Crystal	Symmetry	Method	Remark	E_form [eV atom⁻¹]
monoclinic HfCu2Se2Te	C2/m, no. 12	optB88-vdW	doubtful: it includes the strain energy of another functional's geometry	-0.67